{"compound": "C_i at the asymmetric Σ27 GB of fcc Cu, (1 -4 1)/(-11 -4 5), θ = 35.4°", "system": "ML-potential energy ranking 10 of 65 (1 = lowest energy), solute loading 1.23 atoms per nm²", "method": "RPBE", "remark": "not checked against measurements", "energy change on moving the solute from its most stable site in bulk Cu to this site (negative if bound) [eV]": -0.58}